| Crystal | Space group | Case | Functional | Remark | Result |
|---|---|---|---|---|---|
| La3PSe6 | Cmc2_1 | - | r2SCAN+rVV10 and r2SCAN | - | 44 component of the elastic stiffness tensor in Voigt notation 12.2 GPa; 55 component of the elastic stiffness tensor in Voigt notation 9.3 GPa; 66 component of the elastic stiffness tensor in Voigt notation 18.9 GPa |
| Al2Se3 | P3m1 | - | r2SCAN+rVV10 | without LO-TO splitting | highest-frequency Γ mode without LO–TO splitting 452 cm-1 |
| Be2Ge2As3P | C2 | - | r²SCAN | - | frequency of the most intense Raman mode 222 cm-1; area % of the strongest Raman peak 26; scattering efficiency of the strongest Raman line 5700 ×10⁻⁹ per cm per sr; Raman scattering efficiency integrated over the whole spectrum 22000 ×10⁻⁹ per cm per sr; mean ε∞ 10.75 |
| CoCrF6 | P-1 | - | r2SCAN+U | - | mean onsite force constant of the cobalt atoms 327 N/m; mean onsite force constant of the chromium atoms 422 N/m; mean onsite force constant of the fluorine atoms 138 N/m |
| CrOCl | Pmmn | T = 600 K | r2SCAN+U+rVV10 | - | median heat-carrier speed in the most thermally conductive direction 3.5 km s⁻¹; median τ of heat-carrying phonons along the κ_max direction 5.7 ps |
| SrTi2O5 | Cmcm | - | r²SCAN | - | distance between the nearest titanium and oxygen atoms 1.89 Å; distance between the nearest strontium and oxygen atoms 2.41 Å |
| LaFeCoC2 | I-4m2 | - | r²SCAN | - | plasma frequency 3.8 eV; root-mean-square Fermi velocity 0.42 ×10⁶ m/s; ω_log 25 meV; coupling-weighted RMS phonon energy 40 meV; Eliashberg function moment 2∫ω α²F(ω) dω 450 meV²; phonon energy at 50% of the integrated e-ph coupling strength λ 22 meV |
| wurtz-kesterite Li2ZnSnS4 | - | - | r²SCAN | - | εs 7.4 |